Calculated properties

diffusion of Se along the fcc Ag Σ5 (310)[001] symmetric tilt GB by DFT-PBEsol (remark: the same calculation in r2SCAN missed its lab check) → migration energy of the Se–vacancy pair on Ag sites along [001] 0.49 eV, migration energy of the Se–vacancy pair on Ag sites along [1-30] 0.86 eV, migration energy of the Se interstitial or interstitialcy along [1-30] 0.63 eV